Simulation summary

1. Y2MgCd (Fm-3m), no spin: r²SCAN density 4.88 g/cc, atomisation energy per atom 3.00 eV per atom, DOS(EF) 1.05 per eV per atom